DFT results

| compound | symmetry | case | functional | remark | result |
|---|---|---|---|---|---|
| CdCl₂ | P-4m2 | - | r2SCAN+rVV10 | - | reciprocal of the direction-averaged inverse hole effective mass 0.985 mₑ |
| Bi₂TeSSe | Pm | - | PBE+D3(BJ) | - | reciprocal of the direction-averaged inverse hole effective mass 0.184 mₑ; ΔH_mix relative to Bi₂Te₂Se (P2/m) and Bi₂S₂Se (P2/m) 21.97 meV atom⁻¹ |
| Cd₂HgS₂Se | P3m1 | - | RPBE | - | reciprocal of the direction-averaged inverse hole effective mass 0.162 mₑ |
| CsReN₂F₂ | C2/c | - | GGA-PBEsol | doubtful | reciprocal of the direction-averaged inverse hole effective mass 0.670 mₑ |
| BaCeO₂F₂ | R3m | - | r²SCAN | doubtful | reciprocal of the direction-averaged inverse hole effective mass 8.617 mₑ |
| ordered Ge₀.₅Si₂.₅N₄ | Pm | - | r²SCAN | - | reciprocal of the direction-averaged inverse hole effective mass 1.074 mₑ |
| ordered Ba₀.₂₅Sr₀.₇₅F₂ | Pm-3m | - | LDA | - | reciprocal of the direction-averaged inverse hole effective mass 2.589 mₑ; shear modulus (VRH average) 36.01 GPa; Hill-averaged Young's modulus 94.70 GPa; maximum zone-centre phonon frequency ω_max of the modelled cell 373.3 cm⁻¹; Voigt-Reuss-Hill Poisson ratio ν_VRH 0.315; longitudinal acoustic velocity (polycrystalline average) 5.291 km s⁻¹ |
| 6R-PbI2 | R-3m | sheet, 1 layer | LDA | - | reciprocal of the direction-averaged inverse hole effective mass 1.107 mₑ |
| Sb₄SSe₃Te₂ | Cm | - | r2SCAN+D3(BJ) | - | reciprocal of the direction-averaged inverse hole effective mass 0.569 mₑ |
| Ba₄Zn₂BiSb₃ | Cm | - | GGA-PBE | doubtful: the gap is so narrow that the bands may be inverted | reciprocal of the direction-averaged inverse hole effective mass 0.230 mₑ |
| SrPbZrTiO6 | Pmm2 | - | GGA-PBE | - | reciprocal of the direction-averaged inverse hole effective mass 0.574 mₑ; maximum zone-centre phonon frequency ω_max of the modelled cell 755.7 cm⁻¹ |
| Hg₃AsSe₃SI | P6₃mc | 2D form, 1 layer thick | PBEsol+D3(BJ) | - | reciprocal of the direction-averaged inverse hole effective mass 0.551 mₑ |
| WMoO6 | Pmc21 | sheet, 1 layer | rev-vdW-DF2 | - | reciprocal of the direction-averaged inverse hole effective mass 1.206 mₑ |
| ordered CdAs₀.₅P₁.₅ | C2 | - | r²SCAN | - | reciprocal of the direction-averaged inverse hole effective mass 0.617 mₑ; maximum zone-centre phonon frequency ω_max of the modelled cell 443.8 cm⁻¹; ΔH_mix relative to CdAs₂ (I4122) and CdP₂ (I4122) 11.58 meV atom⁻¹ |
| GeCrTe₃ | R-3 | 2D form, 2 ML | r²SCAN | - | reciprocal of the direction-averaged inverse hole effective mass 0.256 mₑ; largest atomic spin magnetic moment 3.272 μB |
| NaAg₃Li₄S₄ | P-43m | - | GGA-PBE | - | reciprocal of the direction-averaged inverse hole effective mass 0.476 mₑ; shear modulus (VRH average) 17.22 GPa; Hill-averaged Young's modulus 46.04 GPa; maximum zone-centre phonon frequency ω_max of the modelled cell 319.5 cm⁻¹; ΔH_mix relative to NaLiS (F-43m) and AgLiS (F-43m) 2.042 meV atom⁻¹; Voigt-Reuss-Hill Poisson ratio ν_VRH 0.337 |
| TaNbV₂O₁₀ | Pm | - | GGA-PBE | doubtful | reciprocal of the direction-averaged inverse hole effective mass 3.842 mₑ |
| Hf₂GeN₄ | Imma | - | BLYP | - | reciprocal of the direction-averaged inverse hole effective mass 0.585 mₑ |
| Ba4Zr2SnPbO12 | I4/mmm | - | vdW-DF-C09 | doubtful | reciprocal of the direction-averaged inverse hole effective mass 1.391 mₑ |
| BiSbSe₂Te | C2/m | 2D form, 2 ML | PBE+D3(BJ) | - | reciprocal of the direction-averaged inverse hole effective mass 0.320 mₑ |
| Sn₃SSe₅ | R3 | - | PBE+D3(BJ) | - | reciprocal of the direction-averaged inverse hole effective mass 0.551 mₑ |
| Zn₂SiGeP₄ | I-4 | - | optB86b-vdW+U | - | reciprocal of the direction-averaged inverse hole effective mass 0.272 mₑ |
| ordered GaTe₀.₅Se₀.₅ | P3m1 | 2D form, 2 ML | revPBE+D3(BJ) | - | reciprocal of the direction-averaged inverse hole effective mass 1.311 mₑ |
| ZrTiN2Cl2 | P2/m | - | r²SCAN | - | reciprocal of the direction-averaged inverse hole effective mass 0.886 mₑ |
| Au₃AsS₃ | R3c | - | r²SCAN | - | reciprocal of the direction-averaged inverse hole effective mass 0.800 mₑ |
| SrPbHfTiO₆ | Pmmm | - | PBE+U | - | reciprocal of the direction-averaged inverse hole effective mass 0.505 mₑ |
| Mg₂SnSiN₄ | Pc | - | LAK | - | reciprocal of the direction-averaged inverse hole effective mass 1.191 mₑ |
| Ti₂N₂O | Cmc2₁ | - | GGA-PBEsol | doubtful | reciprocal of the direction-averaged inverse hole effective mass 2.010 mₑ |
| ScNbO₄ | Pc | - | GGA-PBEsol | - | reciprocal of the direction-averaged inverse hole effective mass 3.562 mₑ |
| Li₃GaAl₂O₆ | C2/m | - | GGA-PBEsol | - | reciprocal of the direction-averaged inverse hole effective mass 1.103 mₑ; shear modulus (VRH average) 97.75 GPa; Hill-averaged Young's modulus 238.9 GPa; Voigt-Reuss-Hill Poisson ratio ν_VRH 0.222; longitudinal acoustic velocity (polycrystalline average) 8.274 km s⁻¹ |
| ordered Mo₀.₅W₀.₅S₃ | P4cc | - | TPSS | - | reciprocal of the direction-averaged inverse hole effective mass 1.510 mₑ |
| Bi₃SbTe₆ | Cm | - | r2SCAN+D3(BJ) | - | reciprocal of the direction-averaged inverse hole effective mass 0.154 mₑ |